Computed values

According to transition-state theory on r²SCAN+rVV10, one Ti adatom at the A step of Al(111), the step with a square microfacet (remark: this method missed its lab check on barriers; the adatom is metastable, as it's lower once it enters or rearranges the surface) has a periphery-diffusion hopping rate per path along the foot of the step at 25 °C of 1e+06 s⁻¹, a periphery-diffusion hopping rate per path along the foot of the step at 100 °C of 2.2e+07 s⁻¹, a periphery-diffusion hopping rate per path along the foot of the step at 250 °C of 7.1e+08 s⁻¹ and a periphery-diffusion hopping rate per path along the foot of the step at 400 °C of 4.9e+09 s⁻¹.

According to PBE0-D3(BJ)/SMD//B3LYP-D4 with no outer waters, the aqueous conversion of [Y(C2H4O7P2)(H2O)4]⁻ (capped trigonal prismatic, singlet, ligand bound by 3 phosphoryl O, protonated at alcohol O) to [Y(C2H5O7P2)(OH)(H2O)5]⁻ (square antiprismatic, singlet, ligand bound by 2 phosphoryl O, protonated at alcohol O and phosphoryl O) (balanced by liquid water; ligand, in any protonation state: 1-hydroxyethane-1,1-diphosphonate) (remark: not checked against measurements) has a standard Gibbs energy difference (products − reactants) at 25 °C of 31.9 kJ/mol.